Formula; Space group; Theory; Density of states within about 0.2 eV of the Fermi level [states/eV per atom]
Li2PbPH; Cmcm; HSE06; 0.050